Simulation summary

According to GGA-PBEsol, Rb2Zn2H4ClF (I4/mmm) has a volume of 15.1 Å³ per atom. According to GGA-PBEsol, Ta2V3Mn (R-3m, No. 166) has a volume of 14.1 Å³ per atom.